Computed values

La$_{2}$InGe (Amm2), (010) facet, 6.9 Å thick film / MACE-MPA-0 (machine-learned potential) (remark: doubtful: the cell's symmetry or starting geometry may have kept it from a lower structure) / surface formation energy: 0.9 J/m2
YbF$_{3}$ (ytterbium(III) fluoride), (010)-oriented slab, thickness: approx. 10 Å / HSE06 (remark: 4f levels left out) / ionisation energy: 10.9 eV